{"formula": "Ti8MoWNi6", "sg": "I4/mmm, No. 139", "xc": "DFT (r2SCAN)", "density of states within about 0.4 eV of the Fermi level [states/eV per atom]": 1.147}
{"formula": "HfTi4N5", "sg": "I4/mmm, No. 139", "xc": "GFN1-xTB (tight binding)", "volume [Å³/atom]": 9.4}
{"formula": "PuBi (plutonium bismuthide)", "sg": "Fm-3m, No. 225", "xc": "MACE-MPA-0 (machine-learned potential)", "volume [Å³/atom]": 33.7}
{"formula": "HgMgSeTe", "sg": "P3m1, No. 156", "xc": "SevenNet-0 (machine-learned potential)", "formation energy [eV/atom]": -0.59}
{"formula": "C10H6As4O4", "sg": "Fmmm, No. 69", "case": "under biaxial strain of -2.4% in the (001) plane", "xc": "DFT (r2SCAN)", "computed band gap [eV]": 0.00}
{"formula": "C2N2S", "sg": "Cmce, No. 64", "case": "at the lattice parameters of C2N2Se", "xc": "r2SCAN+D3(BJ)", "hole mass (harmonic mean over directions) [m_e]": 2.200}
{"formula": "Rb3ErV2O8", "sg": "P-3m1, No. 164", "xc": "TM", "remark": "not the ground state", "largest spin moment on one atom [μB]": 2.935}
{"formula": "PbHg2Te3", "sg": "P-3m1", "xc": "optB88-vdW", "remark": "doubtful: it includes the strain energy of another functional's geometry", "formation energy [eV/atom]": -0.12}
{"formula": "W3Mo4", "sg": "Fmm2, No. 42", "case": "under 2 GPa pressure", "xc": "DFT (r2SCAN)", "lattice constant a [Å]": 3.155, "lattice constant b [Å]": 4.467, "lattice constant c [Å]": 31.22, "density [g/cm³]": 14.12, "mean distance to the nearest neighbour [Å]": 2.729, "shortest distance from Mo to its first shell of neighbours [Å]": 2.722}
{"formula": "HfO3", "sg": "Cmcm, No. 63", "case": "under biaxial strain of +0.5% in the (010) plane", "xc": "optB88-vdW", "electron effective mass [m_e]": 1.03}
{"formula": "Fe7Mn3", "sg": "P3m1, No. 156", "case": "+4.5% shear deformation between [0001] and [11-20]", "xc": "PET-OMat-S (machine-learned potential)", "energy relative to the unstrained cell [meV/atom]": 7.093, "shear stress [GPa]": 4.829}
{"formula": "RuCu4Au4", "sg": "I4/mmm, No. 139", "xc": "hybrid DFT (HSE06)", "volume [Å³/atom]": 15.0}